Calculated properties

r2SCAN-L run on ordered Sn₀.₂₅Ge₀.₁₂₅Si₀.₆₂₅ [P3m1, No. 156], neutral Si self-interstitial (Siᵢ), 64-atom cell, from the pure elements (remark: doubtful: it includes the strain energy of another functional's geometry) finished: formation enthalpy = 2.7 eV
r2SCAN+rVV10 run on CoCu₂Al₄ [R3̄m, No. 166], neutral Al antisite on the Cu site (Al_Cu), 28-atom cell, from the pure elements (remark: doubtful: it includes the strain energy of another functional's geometry) finished: formation enthalpy = 0.4 eV
SG4 run on Sc₄Pd₂AgGa [R3̄m, No. 166], neutral Sc antisite on the Pd site (Sc_Pd), 32-atom cell, from the pure elements (remark: doubtful: it includes the strain energy of another functional's geometry) finished: formation enthalpy = 2.0 eV
r2SCAN+D3(BJ)-ATM run on In₃Ga₃AlSb₇ [Cm, No. 8], neutral H interstitial defect (Hᵢ), 42-atom cell, from the pure elements (remark: doubtful: it includes the strain energy of another functional's geometry) finished: formation enthalpy = 1.2 eV
r2SCAN run on V₂Mo₇ [P3̄m1, No. 164], neutral Mo antisite on the vanadium site (Mo_V), 36-atom cell, Mo-rich finished: formation enthalpy = -0.1 eV
vdW-DF3-opt2 run on SrRhGe2Si [I4mm], neutral Rh vacancy, 45-atom cell, from the pure elements (remark: doubtful: it includes the strain energy of another functional's geometry) finished: formation enthalpy = 2.4 eV
r2SCAN+rVV10 run on ScBiSb₂Se₆, neutral Sb vacancy (V_Sb) (6-fold site) in a sheet, 20-atom cell, from the pure elements (remark: doubtful: it includes the strain energy of another functional's geometry) finished: formation enthalpy = 2.6 eV
PBEsol run on Li₂CrF₆ [P4₂/mnm, No. 136], neutral Li vacancy (V_Li), 36-atom cell, from the pure elements finished: formation enthalpy = 4.9 eV
r2SCAN-L run on HfTi4Se8Te2 [P-3m1], neutral H interstitial, 45-atom cell, from the pure elements (remark: doubtful: it includes the strain energy of another functional's geometry) finished: formation enthalpy = 0.4 eV
HSE06 run on Sr₂Pt₄AlGe₃ [P4̄m2, No. 115], neutral Pt vacancy (V_Pt) (site 1 of 3), 30-atom cell, from the pure elements (remark: doubtful: it includes the strain energy of another functional's geometry) finished: formation enthalpy = 1.5 eV
rev-vdW-DF2 run on LaRh₆Ge₄ [P6̄m2, No. 187], neutral Ge vacancy (V_Ge) (9-fold site), 33-atom cell, from the pure elements (remark: doubtful: it includes the strain energy of another functional's geometry) finished: formation enthalpy = 3.3 eV
optPBE-vdW run on MoIn2SbO8 [Cmmm], neutral O vacancy (next to 1 In, 1 Mo and 1 Sb), 24-atom cell, from the pure elements (remark: not the ground state; doubtful: it includes the strain energy of another functional's geometry) finished: formation enthalpy = 3.6 eV